DFT results

Formula  System  Theory  Remark  Lower end of the band's harmonic frequency range [cm-1]  Highest harmonic frequency in the band [cm-1]  Harmonic IR band position for out-of-plane polarization [cm-1]  Harmonic frequency for in-plane polarization [cm-1]
a-SiO₂ (4.1 OH/nm²)  band of the antisymmetric deformation of CH3 bonded to O (4 modes per cell) at the reacting site after the step O-H* + O-Hf(OMe)3* → (O)2Hf(OMe)2* + MeOH (earlier: Hf(OMe)4 monomer binds at O-H and loses OMe as MeOH), 1.5 nm² surface cell  r²SCAN+rVV10  such values missed their lab check in r2SCAN+rVV10; one small patch, and a learned potential made the glass; the product may have lower forms  1485  1503  1494  1489
diamond(100)-(2×1), with one H on each dimer atom  band of the C-H stretch of CH bonded to three C (16 modes per cell), 1.0 nm² surface cell  r²SCAN+rVV10  -  3009  3040  3040  3013